First-principles data

We ran HSE03 on GaHf₄O₈ (F-43m) and found that its density of states within about 0.4 eV of the Fermi level is 0.215 states/eV per atom.
We ran DFT-r2SCAN on Y2Pt (Pnma) (-2% biaxial strain in the (100) plane) and found that its density of states within about 0.4 eV of the Fermi level is 0.904 states/eV per atom, its energy relative to the unstrained cell is 7.488 meV/atom and its mean in-plane stress, positive in tension is -2.335 GPa.
We ran WC on LiPdTlZr (P-43m) and found that its density of states within about 0.4 eV of the Fermi level is 0.342 states/eV per atom.
When CuRh5Al9 (R3) (at 9 GPa) is calculated with DFT-r2SCAN, the density of states within about 0.4 eV of the Fermi level is 0.395 states/eV per atom.